Calculated properties

Compound, Symmetry, Case, Functional, Result
Ti2GeAsTe2, P-4m2, -, DFT-LDA, mean density of states in a window of roughly ±0.2 eV centred on E_F 0.395 states/eV per atom
ZrFeRhGa, F-43m, -, LDA (VWN), mean density of states in a window of roughly ±0.2 eV centred on E_F 0.176 states/eV per atom; avg. Fermi velocity v_F 2.873 10⁵ m/s
ZrNi6Al, P4/mmm, -, DFT-LDA, mean density of states in a window of roughly ±0.2 eV centred on E_F 0.711 states/eV per atom
ZrFe4Pd, F-43m, -, OFR2, mean density of states in a window of roughly ±0.2 eV centred on E_F 0.805 states/eV per atom; DOS spin polarization near E_F -25.88 %; maximum local spin moment 2.179 μB
RuRh3Al4, P4/mmm, constrained to the RuCo3Al4 lattice, vdW-DF-cx, mean density of states in a window of roughly ±0.2 eV centred on E_F 0.196 states/eV per atom
Mg6Ir2Cu, P-3m1, -, r²SCAN, mean density of states in a window of roughly ±0.2 eV centred on E_F 0.401 states/eV per atom
Fe2CoGe, P4/mmm, -, HSE, mean density of states in a window of roughly ±0.2 eV centred on E_F 0.274 states/eV per atom; DOS spin polarization near E_F -13.00 %; maximum local spin moment 3.184 μB
AuCuCoSn, P3m1, -, GGA-PBEsol, mean density of states in a window of roughly ±0.2 eV centred on E_F 0.640 states/eV per atom; avg. Fermi velocity v_F 3.488 10⁵ m/s; isotropic shear modulus μ (Hill approximation) 17.23 GPa; Young's modulus (Voigt–Reuss–Hill average) 49.33 GPa; C11 140.4 GPa; C12 123.2 GPa